Computed values

- AlIn2P2As (Cm): r²SCAN-L calculated band gap 1.2 eV
- Zn3Hg2STe4 (R3m): HISS calculated band gap 0.9 eV
- Al2Te3 (Imm2): GGA-PBEsol calculated band gap 0.8 eV [measured: Al2Te3 (hexagonal, P63mc): band gap 2.3 eV]
- Y2MgSiO6 (R-3): HSE calculated band gap 6.9 eV
- CuYSTe (P21/c), +1.5% [010]/[100] shear strain: Hartree-Fock calculated band gap 6.7 eV
- GaCuO2 (Pm): HSE calculated band gap 0.0 eV [measured: GaCuO2 (phase not stated): optical gap 3.6 eV (direct absorption edge, at F and L points)]
- Eu4Sb2O (I4/mmm): HSE calculated band gap 0.0 eV
- Cu2GaAlS4 (Fmm2): HSE calculated band gap 2.2 eV
- Cs3CrO8 (I-42m): RS-DDH calculated band gap 5.2 eV
- PdBaSiGe2 (I4mm), +2.25% (001) biaxial strain: GGA-PBEsol calculated band gap 0.0 eV
- PbCaSr (Pnma): LDA calculated band gap 0.3 eV
- Ga2MoTi3 (Cmmm): HSE calculated band gap 0.0 eV
- Au6In5 (C2/m), -3% uniaxial strain along [100]: HSE calculated band gap 0.0 eV
- C18H14O2S2 (P-1), under an applied pressure of 1 GPa: rVV10 calculated band gap 0.7 eV
- Zn2PbO3 (Immm): HSE calculated band gap 2.7 eV
- PtCoSi (P63/mmc): r²SCAN calculated band gap 0.0 eV